Simulation summary

According to SevenNet-l3i5 (machine-learned potential), a vanadium substitutional on Ti in trigonal TiSnSe₄ [#164] (biaxial ε∥ = +1% on (0001), doping level 1/4) (remark: doubtful: it includes the strain energy of another functional's geometry) has a substitution energy of 1.59 eV.

According to mBJ, trigonal Pb₃Hf₂TiO₉ [#156] has a hole mass (harmonic mean over directions) of 0.754 m_e.

According to DFT (PBEsol), a Pb substitutional on In in monoclinic Sc₃In₂N₅ [#12] (1 in every 6 substituted) has a calculated widest gap near the Fermi level of 0.923 eV and a calculated gap between filled and empty levels of 0.000 eV.

At the DFT (r2SCAN) level, the (010) orthorhombic SnSi₅ surface [#44] (5.9 Å thick hydrogen-passivated film) shows an ionization energy of 4.46 eV.